First-principles data

r2SCAN on HSE06 geometries gives the v_Y-N_O complex in bixbyite yttria (charge -1, spin 1/2, on the Y site with 6 O at a mean 2.28 Å, about C1 symmetry, nucleus: Y with 5 O at 2.14 to 2.29 Å, 3.48 Å from the atom with the most spin) (remark: this charge is never the stable one; the isotropic part lacks core polarization) an isotropic ⁸⁹Y hyperfine coupling a of -0.45 MHz and an axial ⁸⁹Y hyperfine coupling b (A∥ = a + 2b) of -0.34 MHz.